compound & space group & theory & formation enthalpy [eV atom⁻¹] \\
\hline
CrCuTe₄ & P2/m, monoclinic & r²SCAN+rVV10 & -0.21 \\